crystal & symmetry & case & method & remark & maximum local spin moment [Bohr magnetons] \\
\hline
rhombohedral Bi2FeAlO6 & R3, #146 & - & WC & - & 3.708 \\
BaSr2Ti3O9 & P4/mmm & neutral O interstitial, 30-atom cell & DFT (PBEsol) & doubtful: the cell's symmetry or starting geometry may have kept it from a lower structure & 1.037 \\